First-principles data

Q: What does HSE06 hybrid DFT give for a neutral Si-on-Pd antisite (11-fold site) in BaPd6Si4 (P-6m2) (33-atom cell)?
A: The density of electronic states g(E) within roughly 0.4 eV on either side of the Fermi level is 0.337 states/eV per atom.

Q: What does DFT (PBEsol) give for Au substituting for Pd in Heusler ScPd2In (Fm-3m, no. 225) (site fraction 1/16)?
A: The density of electronic states g(E) within roughly 0.4 eV on either side of the Fermi level is 0.508 states/eV per atom.

Q: What does r2SCAN+rVV10 give for Ir substituting for Co (next to 8 Fe and 4 Pt) in Fe6Co3Pt4Ni3 (Cmmm, no. 65) (site fraction 1/6)?
A: The density of electronic states g(E) within roughly 0.4 eV on either side of the Fermi level is 0.582 states/eV per atom, the spin polarization near EF is -53.55 %, the total magnetic moment per cell is 55.03 μ_B and the maximum site-projected spin moment is 3.244 μ_B.

Q: What does r2SCAN meta-GGA give for Pd14CuBi (Amm2, no. 38)?
A: The density of electronic states g(E) within roughly 0.4 eV on either side of the Fermi level is 1.291 states/eV per atom.

Task: estimate the DFT (PBEsol) result for Ag substituting for Mg in Mg4LaY (F-43m, no. 216) (site fraction 1/32).
Answer: density of electronic states g(E) within roughly 0.4 eV on either side of the Fermi level 1.034 states/eV per atom

Task: estimate the r2SCAN+rVV10 result for Ba2TiFeO6 (Fm-3m, no. 225).
Answer: density of electronic states g(E) within roughly 0.4 eV on either side of the Fermi level 0.166 states/eV per atom, spin polarization near EF 89.90 % and maximum site-projected spin moment 3.448 μ_B

Task: estimate the DFT-LDA result for rutile VO2 (P42/mnm).
Answer: density of electronic states g(E) within roughly 0.4 eV on either side of the Fermi level 0.582 states/eV per atom, spin polarization near EF 67.96 % and maximum site-projected spin moment 1.091 μ_B

Q: What does HSE06 hybrid DFT give for a neutral Au monovacancy (site 2 of 2) in PdAu6Sn (P-6m2, no. 187) (simulation box of 24 atoms)?
A: The density of electronic states g(E) within roughly 0.4 eV on either side of the Fermi level is 0.264 states/eV per atom.